Computed values

Compound  Symmetry  Theory  Result
GdIrO3  Imm2  r²SCAN  density 10.20 g/cm³; energy above competing phases 167 meV/atom; cohesive energy 6.08 eV/atom; states at Fermi level 0.18 per eV per atom
Co1 N4 Ta1 Zn3  P21/c, #14  r²SCAN  density 7.09 g/cm³; energy above competing phases 140 meV/atom; cohesive energy 4.36 eV/atom
Ge1 Mn1 O4  Pmmm, #47  r²SCAN  density 5.73 g/cm³; energy above competing phases 3 meV/atom; cohesive energy 4.99 eV/atom
MnFePd2  Cmmm  r²SCAN  density 9.41 g/cm³; energy above competing phases 75 meV/atom; cohesive energy 4.29 eV/atom; states at Fermi level 0.60 per eV per atom
Cl7 Sb1 Zn1  C2, #5  r2SCAN+rVV10  density 3.18 g/cm³; energy above competing phases 19 meV/atom; cohesive energy 2.58 eV/atom
FeCuC  P-1  r²SCAN  density 6.58 g/cm³; energy above competing phases 47 meV/atom; cohesive energy 5.34 eV/atom; states at Fermi level 0.38 per eV per atom
CoNi2P  I-4  r2SCAN+rVV10  density 8.12 g/cm³; energy above competing phases 69 meV/atom; cohesive energy 4.94 eV/atom; states at Fermi level 0.55 per eV per atom
La6VN  P21/m  r²SCAN  density 6.01 g/cm³; cohesive energy 4.53 eV/atom; states at Fermi level 0.83 per eV per atom